HgGa$_2$S$_2$Se$_2$ (space group C2), P = 1 GPa
functional: evGW0@r²SCAN
theoretical bandgap energy: 2.5 eV

MoGeO2 (space group C2/m), -1% biaxial strain in the (010) plane
functional: DFT (LDA)
theoretical bandgap energy: 0.0 eV

A15 V$_3$Pd
functional: rev-vdW-DF2
theoretical bandgap energy: 0.0 eV
experimental value: band gap 0 eV (A15, a metal, no gap)

AlPtCu$_4$ (space group F$\bar{4}$3m)
functional: HSEsol+SOC
theoretical bandgap energy: 0.0 eV

NaGeH$_3$ (space group R3m)
functional: GW (G0W0@r²SCAN)
theoretical bandgap energy: 4.0 eV

ZrTiTe$_4$ (space group P2/m), P = 1.5 GPa
functional: HSE06+D3(BJ)
theoretical bandgap energy: 0.0 eV

Cs$_2$Li$_4$BrCl$_5$ (space group I$\bar{4}$2m)
functional: HISS+SOC
theoretical bandgap energy: 7.2 eV

Ba2ZnH6 (space group P-3m1)
functional: DFT-HSE06
theoretical bandgap energy: 2.5 eV